First-principles data

Lu3Y5O12 (space group P1, No. 1) was studied in r2SCAN, where its mean atomic volume equals 14.5 A^3/atom.